Simulation summary

C at the Σ13 (510)[001] symmetric tilt grain boundary in fcc Cu, most stable interstitial site, one solute atom per 0.98 nm²
functional: DFT (r2SCAN)
remark: this method missed its lab check
segregation energy from an interstitial site in bulk Cu (negative if bound): -1.01 eV